Computed values

Task: estimate the rev-vdW-DF2 result for the band of the Si-O stretch of O bonded to B and Si (mixed with the bend of OH bonded to Si; motion of the slab's own bonds; one mode per cell) at the reacting site after the step O-H* + BCl3 → O-BCl2* + HCl on α-cristobalite SiO2(101) with 4.9 single silanols per nm² (1.6 nm² cell) (remark: the product may have lower forms).
Answer: ⟨d⟩ of the stretching bonds 1.652 Å